Simulation summary

Formula & System & Theory & Remark & Formation energy per metal atom (reference: bulk metal) [eV] & Eb = (E_slab + n E_atom − E_cluster/slab)/n [eV] & ΔE of fission into supported clusters of size 3 and 2 [eV] \\
\hline
gold cluster containing 5 atoms, supported on ruthenium(0001) & lowest total energy among the structures sampled, no cluster-surface reaction & r²SCAN+rVV10 & this method missed its lab check; a larger cell may hold a lower, longer shape & -0.09 & 3.91 & 0.32 \\